Simulation summary

At the non-spin-polarized r2SCAN+rVV10//rev-vdW-DF2 level, the reaction CH2CCH2* → CH2CCH* + H* on tetragonal MoSi2(110) (remark: the same calculation in rev-vdW-DF2 missed its lab check; these minima needn't be the lowest) shows a forward barrier from the local minimum just before the transition state of 0.683 eV and a reverse barrier from the local minimum just after the transition state of 0.193 eV.

According to non-spin-polarized r2SCAN+rVV10//rev-vdW-DF2 in VASP, the elementary step CN* -> C* + N* on the Rh(211) surface (remark: the same calculation in rev-vdW-DF2 missed its lab check; these minima needn't be the lowest) has a forward barrier from the local minimum just before the transition state of 1.673 eV and a reverse barrier from the local minimum just after the transition state of 0.423 eV.